When a (-201)-oriented freestanding β-Ga2O3 (C2/m) film 6 cation layers thick (indices based on a 12.2 × 3.0 × 5.8 Å unit cell, 2×1 supercell, coverage of 1 NH3 per 45 Å² on each side) is calculated with r2SCAN+rVV10 (remark: not checked against measurements; sensitive to the arrangement of H), the effective coordination number in cation layer 1 (counted from the face with the higher vacuum level) is 4.8, the effective coordination number in cation layer 2 (counted from the face with the higher vacuum level) is 4.7, the effective coordination number in cation layer 3 (counted from the face with the higher vacuum level) is 4.9, the effective coordination number in cation layer 4 (counted from the face with the higher vacuum level) is 4.9, the effective coordination number in cation layer 5 (counted from the face with the higher vacuum level) is 4.7 and the effective coordination number in cation layer 6 (counted from the face with the higher vacuum level) is 4.8. We ran r²SCAN on the Ti_i defect in CuAu-I ordered In0.5Ga0.5As in No. 115 (ordered alloy, at the energy minimum of the migration path) (remark: a rival form or path lies close; not checked against measurements) and found that its relaxation volume (charge +2, Fermi level at the valence band top) is 16.0 Å³ and its relaxation volume (charge +2, Fermi level at the conduction band bottom) is 46.8 Å³. When the gas-phase reaction Si(iPr)4 → SiH(iPr)3 + propene is calculated with transition-state theory on PBE0-D3(BJ) (remark: not checked against measurements), the log10 of the high-pressure rate constant in s⁻¹ (200 °C) is -25.6, the log10 of the high-pressure rate constant in s⁻¹ (300 °C) is -18.7 and the log10 of the high-pressure rate constant in s⁻¹ (400 °C) is -13.8. We ran rev-vdW-DF2 on MoF5(ads) on β-Mo2N(001) (Mo/N-term.) and found that its shortest bond from adsorbate Mo to surface Mo is 2.80 Å, its shortest bond from adsorbate F to surface Mo is 2.08 Å and its longest Mo-F bond length within the adsorbate is 2.05 Å.